Computed values

When diffusion of Mg along the Σ9 (221)[1-10] symmetric tilt grain boundary of fcc Al is calculated with DFT-r2SCAN (remark: this method missed its lab check), the segregation energy relative to the most stable site in bulk Al (negative = favourable) is -0.15 eV.